DFT-r2SCAN gives FeCo3Al2 in P-3m1 a magnetic moment of 0.9 μB per atom. DFT-r2SCAN gives Ni2RuSe6 in P21/c, monoclinic a magnetic moment of 0.0 μB per atom.